Computed values

compound; system; theory; Bader charge of the reacting W atom at the transition state [e]; Bader charge of the reacting Si atom at the transition state [e]; Bader charge of the reacting O atom at the transition state [e]
bare tungsten(110); reaction Si(nPr)(OMe)3 → Si(nPr)(OMe)2* + OMe* (Si(nPr)(OMe)3 = trimethoxy(propyl)silane), 1.13 nm² surface unit cell; r2SCAN+rVV10; 0.21; 2.02; -1.22